Simulation summary

When RuNb5 (Cmmm, orthorhombic) is calculated with r²SCAN, the lattice constant a is 4.614 Å, the lattice constant b is 13.78 Å, the lattice constant c is 3.231 Å, the density is 9.142 g/cm³, the mean distance to the nearest neighbour is 2.775 Å and the mean distance from Nb to its 8 nearest neighbours is 2.818 Å.
When Cu on the Ir site (14-fold site) in ZnIr5Mg2B2 (P4/mbm, tetragonal) (substitution level 1/20) is calculated with r²SCAN (remark: doubtful), the substitution energy is 0.56 eV.
We ran r²SCAN on Rb substituting for K in KRuO4 (I41/a) (1 in 4) and found that its lattice constant a is 5.691 Å, its lattice constant c is 12.78 Å, its mean distance from the doped site to its 8 nearest neighbours is 2.878 Å and its change in volume per atom is 2.942 %.
We ran r²SCAN+D3(BJ) on W on the Ba site in NiAs-type BaO (P6_3/mmc, hexagonal) (substitution level 1/18) (remark: doubtful: the moment doesn't fit the electron count, so bands are partly filled on this k-mesh) and found that its net spin moment of the cell is 2.75 μB and its largest spin moment on one atom is 1.246 μB.
When VNiO4 (C2/c, monoclinic) is calculated with HSE, the calculated band gap is 1.93 eV.
When Ti3Ge (Cmcm, orthorhombic) is calculated with HSE12s, the density of states within about 0.4 eV of the Fermi level is 0.570 states/eV per atom.
When a (100)-oriented surface of Tl4HgS2 (P-1, triclinic) (11.6-Å-thick slab) is calculated with HISS+SOC (remark: doubtful: it includes the strain energy of another functional's geometry), the surface energy is 0.15 J/m2.
When In substituting for Ag in Ba3Pd7Ag2 (C2/m) (1 in 6) is calculated with r²SCAN, the substitution energy is -0.69 eV.
When Al5P3As2 (C2) is calculated with PET-MAD-S 1.6 (machine-learned potential), the elastic Debye temperature is 463.4 K.
When KLiBr2 (Cmcm) is calculated with HSE, the lattice constant a is 4.291 Å, the lattice constant b is 14.69 Å, the lattice constant c is 7.623 Å, the density is 2.845 g/cm³, the mean distance to the nearest neighbour is 2.732 Å and the shortest distance between two atoms is 2.528 Å.
When Hf2Zr6ON (Fm-3m) is calculated with SCAN, the formation energy is -1.04 eV/atom.
When a (110) film of Pd2ScY (approx. thickness 7 Å, Pt instead of the outermost Pd) is calculated with HSE, the calculated band gap is 0.00 eV.
We ran GGA-PBEsol on Sn on the Fe site in FeRb3O3 (C2/m, monoclinic) (substitution level 1/6) and found that its substitution energy is 0.19 eV.
When Li3Ag2Au4 (C2/m, monoclinic) is calculated with HSE, the volume is 16.5 Å³/atom.
We ran PET-OMAD-S (machine-learned potential) on a (001)-oriented surface of TiZrSi (I4/mmm, tetragonal) (14.7-Å-thick slab) and found that its surface energy is 1.52 J/m2.
We ran SevenNet-l3i5 (machine-learned potential) on a (110)-oriented surface of Zn4MoTi5 (P4/mmm, tetragonal) (4.5-Å-thick slab) and found that its surface energy is 1.34 J/m2.
When a neutral Sn vacancy (next to 2 Ge and 2 Sn) in Sn3Ge7Si2 (C2) (36-atom cell, from the pure elements) is calculated with optB88-vdW (remark: doubtful: it includes the strain energy of another functional's geometry), the formation energy is 0.49 eV.
When GaAlSrS4 (I222, orthorhombic) is calculated with SCAN (remark: doubtful), the hole mass (harmonic mean over directions) is 0.892 m_e.
We ran HSE on P on the Se site in Fe3MnSe4 (P-42m, tetragonal) (substitution level 1/16) (remark: doubtful: it includes the strain energy of another functional's geometry) and found that its substitution energy is 2.84 eV.
We ran GGA-PBEsol on GaTaO4 (Pbcn) (remark: without LO-TO splitting) and found that its highest zone-center phonon is 834 cm-1.
When Sn3GeSi2 (Cm) is calculated with DFT-LDA, the density of states within about 0.2 eV of the Fermi level is 0.050 states/eV per atom.
When Mn on the Te site in hexagonal GaTe (P6_3/mmc, hexagonal) (substitution level 1/16) is calculated with r²SCAN+D3(BJ), the substitution energy is 2.79 eV.
We ran r²SCAN on O on the N site (site 2 of 4) in NbTi4Zr2N7 (R-3m, rhombohedral) (4.76% O-doped) and found that its lattice constant a is 3.087 Å, its lattice constant c is 53.07 Å, its mean distance from the doped site to its 6 nearest neighbours is 2.270 Å and its change in volume per atom is 0.313 %.
When MoWGe2Si2 (Amm2, orthorhombic) is calculated with PBEsol+DMFT, the largest lasting moment of a d shell in the paramagnet is 0.035 μB, the largest instantaneous moment of a d shell is 1.685 μB and the mass enhancement of the quasiparticles is 1.033.
We ran optB88-vdW+U on GdPd2Ga3 (P6/mmm) and found that its magnetic moment is 1.19 μB/atom.
We ran r²SCAN on a (101)-oriented surface of SnWV (I4/mmm, tetragonal) (9.4-Å-thick slab) and found that its mean distance to the nearest neighbour is 2.636 Å, its distance between the film's outermost nuclei is 8.401 Å and its shortest distance between two atoms is 2.516 Å.
When a neutral P interstitial in Cu2MgP2O8 (P1, triclinic) (vs. pure elements, 26 atoms/cell) is calculated with GAM (remark: doubtful: it includes the strain energy of another functional's geometry), the formation energy is 2.25 eV.
We ran optB86b-vdW on the (110) surface of Li8Pb3 (C2/m) (12.1 Å film) (remark: doubtful: it includes the strain energy of another functional's geometry) and found that its surface energy is 0.81 J/m2.
When a (110)-oriented surface of CaSrSi (F-43m, cubic) (10.4-Å-thick slab) is calculated with HSE12s, the ionization potential is 3.22 eV.
We ran r²SCAN-L on neutral H at an interstitial site in AlLa2Ge2 (P4/mbm, tetragonal) (30-atom host supercell) and found that its density of states within about 0.4 eV of the Fermi level is 0.490 states/eV per atom.
When the (110) surface of Mo4Cr (I4/m) (9.7 Å film) is calculated with HISS, the density of states within about 0.2 eV of the Fermi level is 0.616 states/eV per atom.
We ran DFT-LDA on neutral antisite Ge on the Sn sublattice (site 1 of 6) in Sn3Ge3Si (P1, triclinic) (vs. pure elements, 42 atoms/cell) (remark: doubtful: it includes the strain energy of another functional's geometry) and found that its formation energy is 0.14 eV.